| compound | case | functional | remark | H binding energy (positive if bound) relative to interstitial H 1.8 Å into amorphous Si3N4, Fermi level at the VBM of GaN [eV] |
|---|---|---|---|---|
| N dangling bond (backed by two Si) with added H near the interface of Si3N4 on the polar faces of GaN | 2.7 Å into the amorphous Si3N4 from interface 1, the Ga face, (0001), of GaN against Si3N4 | HSE06 | one site in one model; a lower structure may be missing; a form with H as a separate proton is probably lower; not checked against measurements | -1.49 |